DFT results

According to r2SCAN+rVV10, R-3m NaHF2(01-12) on P63mc ZnO(10-10) has a work of separation of 0.921 J/m², a shortest distance across of 2.12 Å and an interface dipole of -1.17 eV.